First-principles data

1. amorphous oxide with a metal composition of In:Ga:Zn = 3:1:2, Zn atom (bonded to 4 O; 3.76 Å from the defect) at interstitial H (charge +1; as a hydroxyl; nearest metals Zn at 2.5 Å, In at 2.5 Å, Zn at 2.7 Å, In at 2.8 Å and Ga at 3.5 Å): LAK on r2SCAN geometries (remark: such values missed their lab check; a learned potential made the glass; includes a lasting rearrangement of the glass) quadrupole coupling C_Q of ⁶⁷Zn -15.4 MHz